DFT results

transition-state theory on RPBE//r2SCAN+rVV10 predicts that the reaction O-H* + O-GeF3* → (O)2GeF2* + HF (later ligand exchange; following O-H* + GeF4 → O-GeF3* + HF; the grafted Ge is bonded to one O and one OH of the surface) on amorphous SiO₂ with 4.1 OH/nm² (cell cross-section 1.45 nm² parallel to the surface) (remark: r2SCAN+rVV10 missed its lab check on barriers; one patch of a glass that a learned potential made) has a log10 of the rate constant in s⁻¹ at 100 °C of 0.9, a log10 of the rate constant in s⁻¹ at 200 °C of 3.3, a log10 of the rate constant in s⁻¹ at 300 °C of 4.9 and a log10 of the rate constant in s⁻¹ at 400 °C of 6.0.